Simulation summary

## Lu₂Os (I4/mmm)
r²SCAN results
volume: 23.1 Å³ per atom